Calculated properties

crystal & space group & functional & formation energy [eV/atom] \\
\hline
tetragonal Al2 Hf1 Zn1 & P4₂/mmc, #131 & DFT-r2SCAN & -0.42 \\
tetragonal As2 Pd1 Rb2 Ti1 & P-4m2, #115 & r²SCAN+rVV10 & -0.73 \\
hexagonal Hf1 S2 & P6₃mc, #186 & r²SCAN+rVV10 & -1.80 \\
cubic In1 Li2 Tl1 & Fm-3m, #225 & DFT-PBEsol & -0.28 \\